[r2SCAN+rVV10 with HSE06 band edges] P-62m Pd2Si(11-21)/P3121 GeO2(10-10) Schottky contact (remark: this method failed a lab check: a barrier's change between two metals on one substrate): electron Schottky barrier = 1.42 eV, hole Schottky barrier = 4.01 eV
[r2SCAN+rVV10] I4/mcm Ta5Ge3(101)/P63/mmc Hf2S(10-10): work of separation (WoS) = 2.93 J/m2, shortest nearest-neighbor distance across the interface = 2.40 angstrom, contact potential difference V_CPD = -0.272 eV
[r2SCAN+rVV10] Pm-3m TbHg(100) on Fm-3m ThN(100): work of separation (WoS) = 2.80 J/m2, shortest nearest-neighbor distance across the interface = 2.34 angstrom, contact potential difference V_CPD = 0.861 eV
[r2SCAN meta-GGA] Pd3In–a-SiO2 interface (remark: a learned potential made the glass): WF_eff = 4.49 eV, vacuum WF of the gate electrode with the dielectric removed = 4.53 eV, unrelaxed W_sep = 0.331 J/m2
[r2SCAN+rVV10] R-3m CsICl2(11-20)/P4/nmm ThOTe(001): work of separation (WoS) = 0.201 J/m2, shortest nearest-neighbor distance across the interface = 3.72 angstrom, interface dipole = -0.0117 eV
[r2SCAN+rVV10] P4/nmm SmSF(001)/F-43m CdS(100): work of separation (WoS) = 0.301 J/m2, shortest nearest-neighbor distance across the interface = 2.85 angstrom, interface dipole = -0.412 eV
[r2SCAN meta-GGA] NiSi2 in Fm-3m: B0 = 163 GPa
[r2SCAN+rVV10] R3m InGaZnO4(11-20)/R-3m Sb2Te3(0001): work of separation (WoS) = 0.431 J/m2, shortest nearest-neighbor distance across the interface = 3.03 angstrom, interface dipole = 0.565 eV
[r2SCAN+rVV10 with HSE06 band edges] Fm-3m CaF2(110) on F-43m ZnSe(110): ΔEv (CaF2 relative to ZnSe) = -4.59 eV, ΔEc (CaF2 relative to ZnSe) = 2.56 eV
[r2SCAN+rVV10] Pm-3m PrMg(100)/C2/m Ni3Sn4(001): work of separation (WoS) = 2.36 J/m2, shortest nearest-neighbor distance across the interface = 2.63 angstrom, contact potential difference V_CPD = -1.82 eV
[r2SCAN+rVV10] F-43m TiPtGe(110)/Pm-3m BaSnO3(110): work of separation (WoS) = 3.09 J/m2, shortest nearest-neighbor distance across the interface = 1.77 angstrom, interface dipole = -0.0501 eV
[r2SCAN+rVV10] P4/mbm Nb3Si2(100)/Im-3m W(110): work of separation (WoS) = 4.39 J/m2, shortest nearest-neighbor distance across the interface = 2.43 angstrom, contact potential difference V_CPD = -1.55 eV
[r2SCAN+rVV10] Fm-3m Ag(110) on Fm-3m AgCl(110), fit 4 (remark: this method failed a lab check: work of separation): work of separation (WoS) = 1.48 J/m2
[HSE06 + SOC] interface of AlN with GaN, coherently strained to (0001)-oriented GaN: ΔEc (GaN relative to AlN) = -1.37 eV, calculated energy gap of AlN = 5.08 eV, calculated energy gap of GaN = 3.22 eV [experiment: the interface of AlN with GaN: conduction band offset = 1.75 eV (in size, approximate value)]
[r2SCAN+rVV10 with HSE06 band edges] P-3m1 Li2CeP2(0001) deposited on R-3m RbTbSe2(0001) (remark: 4f levels left out): ΔEv (Li2CeP2 relative to RbTbSe2) = -0.766 eV, ΔEc (Li2CeP2 relative to RbTbSe2) = -1.87 eV
[r2SCAN+rVV10] I41/amd Sn(101)/Pnnm NiSb2(010): work of separation (WoS) = 1.19 J/m2, shortest nearest-neighbor distance across the interface = 2.56 angstrom, contact potential difference V_CPD = -0.607 eV
[r2SCAN+rVV10 with HSE06 band edges] I-42d AgGaSe2(101) deposited on P-4m2 AlInAs2(100) [zincblende (110)]: ΔEv (AgGaSe2 relative to AlInAs2) = -0.291 eV, ΔEc (AgGaSe2 relative to AlInAs2) = -0.300 eV
[r2SCAN+rVV10] Fm-3m Cu(111)/P42/n Ag4SiO4(101) (remark: this method failed a lab check: work of separation): work of separation (WoS) = 1.77 J/m2
[a dielectric-dependent hybrid + SOC] interface of β-Ga1.75In0.25O3 with β-Ga1.5In0.5O3, coherently strained to (−201)-oriented β-Ga1.75In0.25O3 (remark: this method failed a lab check: barrier for holes): ΔEv (β-Ga1.75In0.25O3 relative to β-Ga1.5In0.5O3) = -0.144 eV
[r2SCAN+rVV10] TaN(110) (rock salt type)/Ni(111) interface: equilibrium interfacial distance d0 = 2.01 angstrom
[r2SCAN+rVV10] Fm-3m Ba2MgWO6(110)/Pm-3m BaSnO3(110), coincidence cell 2: work of separation (WoS) = 1.00 J/m2, shortest nearest-neighbor distance across the interface = 2.18 angstrom, interface dipole = -0.617 eV
[r2SCAN+rVV10 with HSE06 band edges] Fm-3m BaTe(100) deposited on Fm-3m Mg2Ge(110): ΔEv (BaTe relative to Mg2Ge) = -1.60 eV, ΔEc (BaTe relative to Mg2Ge) = 0.0233 eV
[HSE06 + SOC] In0.9375Al0.0625As0.9375Sb0.0625/In0.5625Al0.3125Ga0.125As0.875Sb0.125 on GaSb(001): ΔEc (In0.5625Al0.3125Ga0.125As0.875Sb0.125 relative to In0.9375Al0.0625As0.9375Sb0.0625) = 0.320 eV, ΔEv (In0.9375Al0.0625As0.9375Sb0.0625 relative to In0.5625Al0.3125Ga0.125As0.875Sb0.125) = -0.00230 eV, calculated energy gap of In0.9375Al0.0625As0.9375Sb0.0625 = 0.298 eV, calculated energy gap of In0.5625Al0.3125Ga0.125As0.875Sb0.125 = 0.616 eV
[r2SCAN meta-GGA] Fe5Co3 in Im-3m: net spin moment = 2.38 μB/atom
[r2SCAN+rVV10] Fm-3m Pb(100)/Pmc21 AlInN2(100) [wurtzite (11-20)] (remark: this method failed a lab check: work of separation): work of separation (WoS) = 1.39 J/m2
[r2SCAN meta-GGA] CuZn2GaS4 in I-42m: E_f = -0.84 eV per atom
[r2SCAN meta-GGA] TcCoIn in I4mm: net spin moment = 0.42 μB/atom
[r2SCAN+rVV10 with HSE06 band edges] P42/nmc HfO2(100) on P42/mnm TiO2(110): ΔEv (HfO2 relative to TiO2) = -0.460 eV, ΔEc (HfO2 relative to TiO2) = 2.47 eV
[r2SCAN+rVV10] Cu6InGe in P-6m2: E_f = 0.01 eV per atom
[r2SCAN with HSE06 band edges] Ta3Ni–a-ZrO2 interface (remark: a learned potential made the glass; doubtful): hole Schottky barrier = 4.00 eV
[r2SCAN+rVV10] Pnma PdSi(011)/P6/mmm La10Si8O3(10-10): work of separation (WoS) = 2.35 J/m2, shortest nearest-neighbor distance across the interface = 2.29 angstrom, contact potential difference V_CPD = 1.92 eV
[r2SCAN+rVV10 with HSE06 band edges] P-3m1 Ge2Sb2Te5(0001) deposited on R-3m Sb2Te3(0001): ΔEv (Ge2Sb2Te5 relative to Sb2Te3) = 0.0658 eV, ΔEc (Ge2Sb2Te5 relative to Sb2Te3) = 0.187 eV